Calculated properties

- dried non-crystalline SiO₂ with strained, surface-exposed Si and free OH at an areal density of 1.4 nm⁻², C atom (bonded to 2 H, N and C; one of 4 alike) of intact adsorbed Zr(NEtMe)4, 0.69 nm⁻² coverage: r2SCAN ΔSCF on r2SCAN+rVV10 geometries (remark: not checked against measurements; one small patch, and a learned potential made the glass; the surface is metastable, as it has a lower form; at best metastable, as a reacted form is lower) C 1s core-level shift (CLS) vs. gas-phase TEMAZ C bonded to 2 H, N and C 0.41 eV, initial-state part of the C 1s shift (relative to C bonded to 2 H, N and C in gaseous Zr(NEtMe)4) 0.95 eV, final-state (screening) part of the C 1s shift (relative to C bonded to 2 H, N and C in gaseous Zr(NEtMe)4) -0.54 eV
- pristine monoclinic HfO₂(001), C atom (in C4F4; bonded to F and 2 C) of reacted hexafluorobutadiene (split into C4F4 (on Hf and O) and 2 × F (on Hf)), 0.95 nm⁻² coverage: PBEsol ΔSCF on r2SCAN+rVV10 geometries (remark: not checked against measurements; the surface is metastable, as it has a lower form; other products may be lower; less sure, as electrons probably drifted into a level that the hole pulls down) C 1s ΔBE relative to C bonded to 2 C and F in the isolated gas-phase C₄F₆ molecule -1.02 eV
- Mo(110), with half a layer of O in threefold hollows (2×1), C atom (in C3H8N; bonded to 3 H and C) of reacted Hf(NEtMe)4 (split into C9H24HfN3 (on Mo and O) and C3H8N (on Mo)), coverage 0.55 per nm²: RPBE ΔSCF on r2SCAN+rVV10 geometries (remark: not checked against measurements; other products may be lower) core-level C 1s binding-energy shift (relative to C bonded to 3 H and C in gaseous Hf(NEtMe)4, after adding the adsorbate-free surface's work function) -0.39 eV
- Si(100)-(2×1), with one OH and one H on each dimer, and every OH on the same side of the row, C atom (in C8H25N4Zr; bonded to 3 H and N; one of 8 alike) of reacted Zr(NMe2)4 (turned into C8H25N4Zr (with H from the slab, on O)), coverage 0.85 per nm²: r2SCAN ΔSCF on r2SCAN+rVV10 geometries (remark: not checked against measurements; the surface is metastable, as it has a lower form; other products may be lower) carbon 1s core-level binding-energy shift relative to gas-phase TDMAZ C bonded to 3 H and N, averaged over 8 atoms -0.76 eV, initial-state part of the C 1s shift (relative to C bonded to 3 H and N in gaseous Zr(NMe2)4, a mean over 8 such atoms) 0.49 eV, final-state contribution to the C 1s core-level binding-energy shift relative to C bonded to 3 H and N in gas-phase Zr(NMe2)4, averaged over 8 such atoms -1.25 eV
- bare Ir(111), C atom (in C14H17Ru; bonded to H, 2 C and Ru; one of 7 alike) of the adsorbed product of the step Ru(EtCp)2 → C14H17Ru* + H* (Ru(EtCp)2 dissociates at a C-H bond of an ethyl's CH3), coverage 0.98 per nm²: PBEsol ΔSCF on r2SCAN+rVV10 geometries (remark: not checked against measurements; the product may have lower forms; a charge-transfer final state, so the main line may lie higher) core-level C 1s binding-energy shift (relative to C bonded to H, 2 C and Ru in gaseous Ru(EtCp)2, the lower in binding energy of 2 such, after adding the adsorbate-free surface's work function) 0.51 eV
- adsorbate-free Pt(111), C atom (in C2H5; bonded to 3 H and C; one of 2 alike) of the adsorbed product of the step ZnEt* → Zn* + Et* (earlier: ZnEt2 dissociates at its bond to Et), 0.94 nm⁻² coverage: PBEsol ΔSCF on r2SCAN+rVV10 geometries (remark: not checked against measurements; the program warned about the relaxation's electronic state; the product may have lower forms) ΔBE (C 1s, adsorbate-free surface WF added) vs. C bonded to 3 H and C in DEZn gas -0.92 eV
- bare β-Si3N4(0001), C atom (bonded to 2 H and C, and to N of the surface) of intact adsorbed C2H4, coverage 0.67 per nm²: HSE06 ΔSCF on r2SCAN+rVV10 geometries (remark: not checked against measurements; the surface is metastable, as it has a lower form) C 1s CLS vs. the C site with 2 H and one C as bonded neighbors in gas-phase C₂H₄ 0.63 eV
- adsorbate-free Cu(111), C atom (in CH2; bonded to 2 H, and to 3 Cu of the surface) of the adsorbed product of the step Me* → CH2* + H* (earlier: Me is adsorbed alone), 1.14 nm⁻² coverage: PBEsol ΔSCF on r2SCAN+rVV10 geometries (remark: not checked against measurements; the product may have lower forms) work-function-corrected C 1s binding energy shift vs. C with 4 bonded H neighbours in CH₄ vapour (Φ of the adsorbate-free surface added) -3.06 eV
- SiO2 on 4H-SiC(11-20), C atom (bonded to 2 C at 1.64 to 1.65 Å and 1 Si at 1.82 Å; 0.7 Å from the defect's centre; 1.2 Å into the 4H-SiC from the interface) at a Si vacancy (charge -2; 0.7 Å into the 4H-SiC from the interface) in a stack: PBEsol ΔSCF on HSE06 geometries (remark: atoms' shifts narrowly missed their lab check; one small model of the interface; atoms move off their sites; not converged with the cell's size) C 1s binding energy shift with respect to the average in the interior of defect-free 4H-SiC 0.70 eV, initial-state contribution to the C 1s core-level shift relative to the mean line position inside defect-free 4H-SiC 0.90 eV, C 1s final-state shift with respect to the mean line in the interior of pristine 4H-SiC -0.20 eV
- O-precovered Ru(0001) (0.25 ML, hcp sites, 2×2), C atom (in C12H9Co2O6; bonded to C and 2 Co, and to 2 Ru of the surface) of reacted dicobalt hexacarbonyl tert-butylacetylene (split into C12H9Co2O6 (on O and Ru) and H (on Ru)), 0.57 nm⁻² coverage: r2SCAN ΔSCF on r2SCAN+rVV10 geometries (remark: not checked against measurements; other products may be lower) core-level C 1s binding-energy shift (relative to C bonded to H, C and 2 Co in gaseous CCTBA, after adding the adsorbate-free surface's work function) -1.06 eV, initial-state part of the C 1s shift (relative to C bonded to H, C and 2 Co in gaseous CCTBA, after adding the adsorbate-free surface's work function) 1.22 eV, final-state (screening) part of the C 1s shift (relative to C bonded to H, C and 2 Co in gaseous CCTBA, after adding the adsorbate-free surface's work function) -2.28 eV
- a-Al₂O₃ functionalized with OH at 7.2 groups/nm², C atom (bonded to 4 C; one of 2 alike) of intact adsorbed 2,2,6,6-tetramethyl-3,5-heptanedione (enol), 0.45 nm⁻² coverage: r2SCAN ΔSCF on r2SCAN+rVV10 geometries (remark: not checked against measurements; one small patch, and a learned potential made the glass; the surface is metastable, as it has a lower form) core-level C 1s binding-energy shift (relative to C bonded to 4 C in gaseous Hthd, a mean over 2 such atoms) -0.07 eV, initial-state part of the C 1s shift (relative to C bonded to 4 C in gaseous Hthd, a mean over 2 such atoms) 0.60 eV, final-state (screening) part of the C 1s shift (relative to C bonded to 4 C in gaseous Hthd, a mean over 2 such atoms) -0.67 eV
- monoclinic ZrO₂(-111) hydroxylated to 4.5 bridged OH groups/nm², C atom (bonded to H, N and 2 C; C-N 1.47 Å, C-C 1.54 Å) of intact adsorbed SiH3(NiPr2), 0.75 nm⁻² coverage: HSE06 ΔSCF on r2SCAN+rVV10 geometries (remark: not checked against measurements; a bond of the surface opens) core-level C 1s binding-energy shift (relative to C bonded to H, N and 2 C in gaseous SiH3(NiPr2), 1.47, 1.53 and 1.53 Å from its heavy neighbours) -1.35 eV
- hydroxylated wurtzite ZnO(0001) with a bridging OH density of 5.6 × 10¹⁴ cm⁻², C atom (in C2H5; bonded to 2 H and C, and to Zn of the surface) of reacted GaEt3 (split into C4H10Ga (on O) and C2H5 (on Zn)), 0.92 nm⁻² coverage: PBEsol ΔSCF on r2SCAN+rVV10 geometries (remark: not checked against measurements; the slab has an unscreened polarization field; other products may be lower) core-level C 1s binding-energy shift relative to C bonded to 2 H, C and Ga in gaseous GaEt3 -3.16 eV
- bare, unpassivated (110) GaAs, C atom (bonded to H, 2 C and Mg; one of 7 alike) of intact adsorbed MgCp2, 0.74 nm⁻² coverage: HSE06 ΔSCF on r2SCAN+rVV10 geometries (remark: not checked against measurements; partly dissociated, with a bond stretched by over 18%) C 1s core-level shift (CLS) referenced to the C atom with H, 2 C and Mg neighbors in an isolated MgCp2 molecule -0.99 eV
- TiO₂(001) (anatase, hydroxylated, terminal OH at 4.7 nm⁻²), C atom (in C6H6N; bonded to H and 2 C; one of 5 alike) of the adsorbed product of the step OH* + aniline → NHPh* + H2O, 0.78 nm⁻² coverage: r2SCAN ΔSCF on r2SCAN+rVV10 geometries (remark: not checked against measurements; the real surface's full reconstruction is left out; the product may have lower forms) core-level C 1s binding-energy shift (relative to C bonded to H and 2 C in gaseous aniline, C-C 1.39 to 1.40 Å) -0.61 eV, initial-state part of the C 1s shift (relative to C bonded to H and 2 C in gaseous aniline, C-C 1.39 to 1.40 Å) 0.78 eV, final-state (screening) part of the C 1s shift (relative to C bonded to H and 2 C in gaseous aniline, C-C 1.39 to 1.40 Å) -1.39 eV
- adsorbate-free Rh(111), C atom (bonded to O and Co, and to Rh of the surface; one of 3 alike) of intact adsorbed Co(CO)3(NO), 1.01 nm⁻² coverage: r2SCAN ΔSCF on r2SCAN+rVV10 geometries (remark: not checked against measurements; at best metastable, as a reacted form is lower) C 1s CLS with the bare substrate's work function added, vs. gaseous Co(CO)₃(NO) (C site bonded to O and Co) -2.94 eV, initial-state part of the C 1s shift (relative to C bonded to O and Co in gaseous Co(CO)3(NO), after adding the adsorbate-free surface's work function) 0.12 eV, final-state (screening) part of the C 1s shift (relative to C bonded to O and Co in gaseous Co(CO)3(NO), after adding the adsorbate-free surface's work function) -3.06 eV